At the r²SCAN level, Ag guest atoms at the symmetric (11-21)[1-100] tilt boundary of hcp Ru (dopant on Ru site, 1.19 dopant atoms/nm²) shows a minimum Ag-Ru distance of 2.61 Å, an Ag solute Bader net charge of -0.12 e and an increase in normal expansion over the pure, solute-free grain boundary of 0.02 Å.